DFT results

With PET-MAD-S 1.6 (machine-learned potential), we obtain for a freestanding sheet of Sc2Te3 (uniaxial ε = +1% along the shortest lattice translation) an energy relative to the unstrained structure of 0.656 meV per atom and an in-plane uniaxial stress (+ tensile, − compressive) of 0.691 N/m.
Calculations on MgCdAsCl (P3m1, trigonal) with r2SCAN+rVV10 yield a calculated energy gap of 0.00 eV.